First-principles data

ScPt2Sn (space group P4/mmm, #123) | PBEsol+SOC | density of states within about 0.2 eV of the Fermi level 0.513 states/eV per atom | mean Fermi velocity 5.103 10⁵ m/s